First-principles data

DFT (PBEsol) predicts that palladium incorporated on the platinum sublattice in orthorhombic PtSi (25% Pd) has a lattice constant a of 5.561 Å, a lattice constant b of 3.586 Å, a lattice constant c of 5.938 Å, a mean distance from the doped site to its 10 nearest neighbours of 2.659 Å and a change in volume per atom of -0.588 %.

DFT (r2SCAN) predicts that ordered Rb0.5K2.5P (space group P3m1) has a lattice constant a of 5.700 Å and a lattice constant c of 10.19 Å.

DFT (PBEsol) gives sulfur incorporated on the nitrogen sublattice (site 1 of 3) in Hf3Cr2C2N3 (space group R3m) (1 in 12) a lattice constant a of 3.171 Å, a lattice constant c of 36.91 Å, a mean distance from the doped site to its 6 nearest neighbours of 2.422 Å and a change in volume per atom of 2.526 %.

hybrid DFT (HSE06) predicts that Pb substituting for Li (site 2 of 3) in Li3NbO4 (space group P2/c) (1 in 12) has a lattice constant a of 5.314 Å, a lattice constant b of 6.230 Å, a lattice constant c of 5.190 Å, a mean distance from the doped site to its 6 nearest neighbours of 2.428 Å and a change in volume per atom of 10.46 %.

DFT (PBEsol) gives FeCo5 (space group P-62m) a lattice constant a of 4.262 Å and a lattice constant c of 4.007 Å.

DFT (r2SCAN) gives Zn3SSeTe (space group C2) a lattice constant a of 5.742 Å, a lattice constant b of 17.06 Å and a lattice constant c of 4.060 Å.

DFT (PBEsol) gives Ge6STe5 (space group P1) a lattice constant a of 4.104 Å, a lattice constant b of 7.343 Å and a lattice constant c of 10.84 Å.

DFT (r2SCAN) predicts that BaCuZnAl (space group R3m) has a lattice constant a of 4.355 Å and a lattice constant c of 17.54 Å.

DFT (r2SCAN) gives Li2MgSnS4 (space group Pc) a lattice constant a of 6.441 Å, a lattice constant b of 6.871 Å, a lattice constant c of 10.29 Å, a density of 2.661 g/cm³, a mean distance to the nearest neighbour of 2.411 Å and a β of the conventional cell of 128.6 °.

DFT (PBEsol) predicts that MgPbSSe (space group P-6m2) (under +1.6% of biaxial strain in the (0001) plane (on the ordered crystal's own axes)) has a lattice constant a of 3.982 Å and a lattice constant c of 13.70 Å.

DFT (r2SCAN) gives CoCu3Sn6 (space group P21/c) a lattice constant a of 6.846 Å, a lattice constant b of 6.322 Å, a lattice constant c of 11.15 Å, a density of 8.022 g/cm³, a mean distance to the nearest neighbour of 2.577 Å and a β of the conventional cell of 124.4 °.

DFT (r2SCAN) gives tin incorporated on the palladium sublattice (site 1 of 4) in Pd20Te7 (space group R-3) (1 in 20) a lattice constant a of 12.14 Å, a lattice constant c of 11.28 Å, a mean distance from the doped site to its 10 nearest neighbours of 2.850 Å and a change in volume per atom of 3.230 %.